First-principles data

Cu₂ZnSnSe₂Te₂ (C2), uniaxial ε_[001] = +2.25%, ε⊥ = 0 by DFT-LDA → calculated bandgap energy 0.00 eV
CaZrO₃ (R-3c) by N12 → electron band mass 0.77 mₑ
Al₂LaSi₂ (P4/mmm) by HSE06 hybrid DFT (remark: doubtful: it includes the strain energy of another functional's geometry) → ΔEf -0.44 eV per atom
Al₈C₂S₇O (Cm) by AM05 → calculated bandgap energy 2.07 eV